Calculated properties

Compound	Space group	System	Method	Average volume per atom [Å³ per atom]
HfTiNb2Si4	#6	(100) in-plane biaxial strain of +1.5%	r2SCAN	15.9